DFT results

At the r2SCAN+rVV10 level, MnP-type iridium monosilicide shows a near-Fermi-level density of states (DOS, window half-width ≈ 0.4 eV) of 0.353 states/eV per atom.

According to rev-vdW-DF2, NbWMo2Se8 (P3m1) ((0001) in-plane biaxial strain of -3%) has a near-Fermi-level density of states (DOS, window half-width ≈ 0.4 eV) of 0.255 states/eV per atom.